Calculations on Al2SeSTe in Cc (on the lattice of Ga2SeSTe) with vdW-DF3-opt1 yield a calculated energy band gap of 2.4 eV.
Calculations on In2Al2PAsSb2 in No. 8 (under uniaxial strain of -1% in the [100] direction) with HISS yield a calculated energy band gap of 0.8 eV.
With sX-LDA, we obtain for Ga2Se2Te in No. 166 a calculated energy band gap of 0.0 eV.
With PBE0-1/3, we obtain for Sn3CaSe4 in No. 221 (remark: doubtful: the run may have ended in a false, metastable or unconverged electronic or spin state) a calculated energy band gap of 0.9 eV.